Simulation summary

CuLa₂ [I4/mcm, #140]
functional: PET-OMat-S (machine-learned potential)
lowest zone-center optical phonon frequency (negative if imaginary): 27.48 cm⁻¹

Ga₂IrRuLu [I4̄m2, #119]
functional: SOGGA
DOS near EF (about ±0.2 eV): 0.511 states/eV per atom

Zn₂NaKSb₂ [P3̄m1, #164]
functional: SOGGA
lowest zone-center optical phonon frequency (negative if imaginary): 40.76 cm⁻¹

Al₄GeHfO₁₀ [Amm2, #38], at 5 GPa
functional: hybrid DFT (HSE06)
longest Al bond length in the first coordination shell: 2.156 angstrom
relative change in volume ΔV/V0: -2.389 %

Cu2AuZn3 [P4/mmm]
functional: DFT (PBEsol)
bulk elastic modulus: 138 GPa

YGeS [P4/nmm]
functional: hybrid DFT (HSE06)
V/N: 21 A^3/atom

AlGaAs₂ [P2/m, #10]
functional: PET-OMAD-S (machine-learned potential)
enthalpy of formation: -0.2 eV atom⁻¹

AlInNi₂Pt₂Ti₂ [P4̄m2, #115], at 3 GPa
functional: DFT (r2SCAN)
unit cell dimension a: 4.217 angstrom
unit-cell parameter c: 6.489 angstrom
ρ_calc: 10.72 g/cc
average nearest-neighbour interatomic distance: 2.611 angstrom
shortest center-to-vertex distance in the Pt coordination polyhedron: 2.581 angstrom
longest Pt bond length in the first coordination shell: 2.982 angstrom

MgCdS2 [P3m1], -3% uniaxial strain along [1-100]
functional: DFT (r2SCAN)
lowest zone-center optical phonon frequency (negative if imaginary): 61.30 cm⁻¹

MgGeAs₂ [Pna2₁, #33]
functional: PET-MAD-S 1.6 (machine-learned potential)
remark: without LO-TO splitting
ω_max(Γ): 296 cm⁻¹

Hf2N2S [P63/mmc]
functional: DFT (r2SCAN)
lowest zone-center optical phonon frequency (negative if imaginary): 51.69 cm⁻¹
Tr(κL)/3 at 300 K: 19.41 W/(m K)
κ_lat ⊥ c at 300 K: 23.41 W/(m K)
lattice thermal conductivity in the c direction at 300 K: 11.41 W/(m K)
direction-averaged lattice contribution to the thermal conductivity at 300 K with every element isotopically pure: 19.68 W/(m K)

Ca3Nb2O8 [C2/m]
functional: r²SCAN+D3(BJ)-ATM
calculated band gap: 4.8 eV

IrNaS₂ [P3̄m1, #164]
functional: DD-r²SCANH
calculated band gap: 2.1 eV

MoNbS₄ [Pm, #6]
functional: LDA (VWN)
DOS near EF (about ±0.4 eV): 0.539 states/eV per atom

Ga₄SrBa [P6/mmm, #191]
functional: HSE12
calculated band gap: 0.0 eV

PtIr [Pmma, #51]
functional: r²SCAN-L
remark: doubtful
Fermi velocity averaged over the Fermi surface: 2.960 10⁵ m/s